Relaxed structures from a DFT study of a free-standing 0.63 nm diameter [100] nanowire of Pt2Si (I4/mmm); 8 atoms per repeat

They can include metastable forms, forms that only their symmetry keeps from distorting, and reference structures, such as a clean host or a free molecule. Many lattices were held, and may come from another functional.

A wire (5 Pt and 3 Si atoms), relaxed in PBEsol:
8
Lattice="3.9467 0 0 0 16.4 0 0 -8.2 14.2028" pbc="T F F"
Pt 0 4.557 4.596
Pt 1.973 3.159 5.583
Si 0.002 5.842 6.425
Si 3.946 2.423 6.634
Pt 1.974 5.941 7.61
Pt 1.972 2.367 8.116
Pt 3.946 4.214 8.327
Si 1.972 4.295 9.52

A wire (5 Pt and 3 Si atoms), relaxed in r2SCAN:
8
Lattice="3.9467 0 0 0 16.4 0 0 -8.2 14.2028" pbc="T F F"
Pt 0 4.563 4.625
Pt 1.973 3.077 5.536
Si 0 5.865 6.447
Si 0 2.418 6.637
Pt 1.973 5.991 7.619
Pt 1.974 2.364 8.105
Pt 0 4.23 8.332
Si 1.974 4.291 9.509
